Computed values

We ran DFT (PBEsol) on the (1 0 0) surface plane of Hf4PtCd in C2/m, no. 12 (22.6 Å slab) and found that its mean density of states in a window of roughly ±0.2 eV centred on EF is 0.958 states/eV per atom. When the (11-20) surface plane of GaBP2 in P3m1, no. 156 (7.0 Å slab) is calculated with DFT (PBEsol), the mean NN distance is 2.028 Å, the z_max − z_min of the slab's atomic positions is 6.032 Å and the closest atom–atom distance is 1.900 Å. We ran EAM (force field) on the (0 1 0) surface plane of Ti2TaMo3 in Cmmm, no. 65 (6.9 Å slab) and found that its surface energy is 1.88 J/m2. When the (11-20) surface of Rb6PAs in P-6m2 (12.2 Å film) is calculated with DFT (PBE), the mean NN distance is 3.456 Å, the z_max − z_min of the slab's atomic positions is 10.54 Å and the closest atom–atom distance is 3.309 Å.